Computed values

When a (1 0 0)-oriented surface of Mg1 Ni2 Si2 (I4/mmm, #139) (11.4 Å film) is calculated with DFT (r2SCAN), the work function is 4.64 eV.